DFT results

clean TiN(100) surface, reaction InCp → In* + C5H5* (InCp = (cyclopentadienyl)indium), 1.16 nm² supercell / RPBE//r2SCAN+rVV10 (remark: r2SCAN+rVV10 missed its lab check on barriers; a lower path may exist) / transition-state energy relative to the separated reactants 0.94 eV
(101) surface of α-cristobalite SiO2 at a coverage of 4.9 OCH3 nm⁻², reaction OMe* + SiMe3(NMe2) → NMe2* + SiMe3(OMe) (SiMe3(NMe2) = (dimethylamino)trimethylsilane), 1.63 nm² supercell / rev-vdW-DF2//r2SCAN+rVV10 (remark: r2SCAN+rVV10 missed its lab check on barriers) / transition-state energy relative to the separated reactants 1.47 eV